According to PBEsol on r2SCAN geometries, Co replacing Zr (CoZr) in ZrC (zirconium carbide) (#225) (remark: not checked against measurements) has a solution energy (against bulk Co and bulk Zr) of 5.70 eV.
According to r2SCAN meta-GGA, Ca replacing Al (CaAl) in InAlP2 (#115) has a distance from the Ca atom to its nearest neighbour, P (charge 0) of 2.71 Å, a displacement of the Ca atom from the lattice site (charge 0) of 0.32 Å, a distance from the Ca atom to its nearest neighbour, P (charge -1) of 2.71 Å and a displacement of the Ca atom from the lattice site (charge -1) of 0.03 Å.